DFT results

| Crystal | System | Functional | Remark | Segregation energy at the most stable site, relative to the most stable site in bulk Ir (negative = bound) [eV] |
|---|---|---|---|---|
| Ti in fcc Ir (at the Σ3 (111)[11̄0] coherent twin STGB) | 1.3 solute atoms per nm² | PBEsol | the same calculation in r2SCAN missed its lab check | -0.13 |